{"formula": "diamond cubic Si", "sg": "Fd-3m", "case": "Al on Si's site next to interstitial Cr, charge +1, spin 2, about Cs symmetry, nucleus: Si with 4 Si at 2.33 to 2.42 Å and 1 Cr at 2.53 Å, 2.53 Å from the atom with the most spin, mean of 2 alike", "xc": "r²SCAN on HSE06 geometries", "net spin on the atom (in its Voronoi cell) [electrons]": 0.066}
{"formula": "initially unpassivated iridium (111) surface with hydrogen adsorbed to an areal density of 11.8 atoms/nm²", "case": "removal of one surface atom as IrH(g), 0.76 nm² cell", "xc": "rev-vdW-DF2//r²SCAN+rVV10", "remark": "not checked against measurements; an upper bound", "removal energy (at the easiest site found, with any ligands taken from the surface) [eV]": 7.70}